DFT results

TiMg6O8 (Fm-3m), +0.75% [001] uniaxial strain by r2SCAN (remark: without LO-TO splitting) => highest zone-center phonon 670 cm-1
Ca2SiGeO6 (Pmc21) by PBEsol => transverse speed of sound in a polycrystal 3.482 km/s, elastic Debye temperature 490.0 K